DFT (r2SCAN) gives ErOF [R-3m] (remark: without LO-TO splitting) an ω<sub>max</sub>(Γ) of 497 cm-1.
DFT (r2SCAN) gives YbIn [Pm-3m] (remark: without LO-TO splitting) an ω<sub>max</sub>(Γ) of 111 cm-1.
r²SCAN+rVV10 gives triclinic YPSe<sub>2</sub>S<sub>2</sub> [P-1, #2] (remark: without LO-TO splitting) an ω<sub>max</sub>(Γ) of 589 cm-1.
DFT (r2SCAN) predicts that cubic Na<sub>8</sub>SnP<sub>4</sub> [Fd-3m, #227] (remark: without LO-TO splitting) has an ω<sub>max</sub>(Γ) of 299 cm-1.
DFT (r2SCAN) gives triclinic AgZn<sub>2</sub>WO<sub>6</sub> [P1, #1] (remark: without LO-TO splitting) an ω<sub>max</sub>(Γ) of 873 cm-1.
DFT (r2SCAN) predicts that monoclinic RbHB<sub>2</sub>P<sub>2</sub>O<sub>9</sub> [P2<sub>1</sub>/c, #14] (remark: without LO-TO splitting) has an ω<sub>max</sub>(Γ) of 2144 cm-1.
DFT (r2SCAN) gives cubic Cs<sub>2</sub>NaHgF<sub>6</sub> [Fm-3m, #225] (remark: has imaginary modes; without LO-TO splitting) an ω<sub>max</sub>(Γ) of 417 cm-1.
DFT (r2SCAN) predicts that Ba2Cu7(AsO4)6 [P-1] (remark: without LO-TO splitting) has an ω<sub>max</sub>(Γ) of 882 cm-1.
DFT (r2SCAN) predicts that monoclinic KH<sub>2</sub>PO<sub>3</sub>S [Cm, #8] (remark: without LO-TO splitting) has an ω<sub>max</sub>(Γ) of 2729 cm-1.
DFT (r2SCAN) predicts that NaBa3TaO6 [R-3c] (remark: without LO-TO splitting) has an ω<sub>max</sub>(Γ) of 697 cm-1.
DFT (r2SCAN) predicts that BaSrCuO3 [C2/m] (remark: without LO-TO splitting) has an ω<sub>max</sub>(Γ) of 476 cm-1.
DFT (r2SCAN) gives tetragonal CdZnSi<sub>2</sub>P<sub>4</sub> [I-4, #82] (remark: without LO-TO splitting) an ω<sub>max</sub>(Γ) of 488 cm-1.
DFT (r2SCAN) gives SmScSi [I4/mmm] (remark: without LO-TO splitting) an ω<sub>max</sub>(Γ) of 269 cm-1.
r²SCAN+rVV10 predicts that monoclinic MnC6O2N6H8 [C2/m, monoclinic] (remark: has imaginary modes; without LO-TO splitting) has an ω<sub>max</sub>(Γ) of 3391 cm-1.
DFT (r2SCAN) predicts that monoclinic MnGa<sub>2</sub>S<sub>4</sub> [C2/c, #15] (remark: without LO-TO splitting) has an ω<sub>max</sub>(Γ) of 438 cm-1.
r²SCAN+U predicts that MgMnF6 [R-3] (remark: without LO-TO splitting) has an ω<sub>max</sub>(Γ) of 649 cm-1.